e + CF$_3$CH=CHCF$_3$ → F + CF$_3$CHCHCF$_2$+ + 2e (dissociative ionization, gas phase), parent molecule: (E)-1,1,1,4,4,4-hexafluoro-2-butene
functional: B2GP-PLYP-D3(BJ)//ωB97X-D3(BJ)
remark: this method's mean absolute error is over its lab check's limit
0 K thermochemical threshold energy: 12.94 eV

gas-phase dissociative ionization e⁻ + CoMe(CO)3 → Co(CO)3 + CH3⁺ + 2 e⁻
functional: ωB97M-V//ωB97X-D3(BJ)
remark: not checked against measurements; the double hybrid and the other functionals disagree; a ground state's spin is unsure
0 K thermochemical threshold energy: 11.34 eV

gas-phase dissociative electron attachment e⁻ + SnMe3(OPh) → SnMe2(OPh) + CH3⁻
functional: r2SCAN-D4//ωB97X-D3(BJ)
remark: not checked against measurements
0 K thermochemical threshold energy: 2.76 eV

gas-phase dissociative electron attachment e⁻ + Pt(MeCp)Me2 → PtMe2 + MeCp⁻
functional: PBE0-D3(BJ)//ωB97X-D3(BJ)
remark: not checked against measurements
0 K thermochemical threshold energy: 0.74 eV

formation of the TaF(NH$_2$)⁺/F⁻ ion pair in electron collisions with free TaF$_2$(NH$_2$) molecules
functional: PBE0-D3(BJ)//ωB97X-D3(BJ)
remark: not checked against measurements; a ground state's spin is unsure
0 K thermochemical threshold energy: 10.32 eV

gas-phase DEA reaction AuCl$_2$ + e⁻ → AuCl⁻ + Cl
functional: r2SCAN-D4//ωB97X-D3(BJ)
remark: not checked against measurements
0 K thermochemical threshold energy: 0.74 eV

gas-phase DEA reaction TaS$_2$ + e⁻ → TaS⁻ + S
functional: PBE0-D3(BJ)//ωB97X-D3(BJ)
remark: not checked against measurements
0 K thermochemical threshold energy: 4.14 eV

the gas-phase dissociative ionization e⁻ + Htriaz → (CH3)2CHNHNNC(CH3)2 + H⁺ + 2 e⁻, parent molecule: 1,3-diisopropyltriazene
functional: PBE0-D3(BJ)//ωB97X-D3(BJ)
0 K thermochemical threshold energy: 16.71 eV

gas-phase dissociative ionization e⁻ + NEt3 → CH3CHN(CH2CH3)2 + H⁺ + 2 e⁻, parent molecule: triethylamine
functional: B2GP-PLYP-D3(BJ)//ωB97X-D3(BJ)
remark: this method's mean absolute error is over its lab check's limit
0 K thermochemical threshold energy: 17.29 eV

the gas-phase dissociative ionization e⁻ + RuI(CO)4 → RuI(CO)3⁺ + CO + 2 e⁻
functional: r2SCAN-D4//ωB97X-D3(BJ)
remark: not checked against measurements
0 K thermochemical threshold energy: 9.14 eV

the gas-phase dissociative electron attachment e⁻ + AlBr3(NCMe) → AlBr3⁻ + MeCN, NCMe: acetonitrile
functional: CCSD(T)//ωB97X-D3(BJ)
remark: not checked against measurements
0 K thermochemical threshold energy: -0.34 eV

the gas-phase dissociative electron attachment e⁻ + AlFBr2 → AlBr2 + F⁻
functional: ωB97M-V//ωB97X-D3(BJ)
remark: not checked against measurements
0 K thermochemical threshold energy: 3.21 eV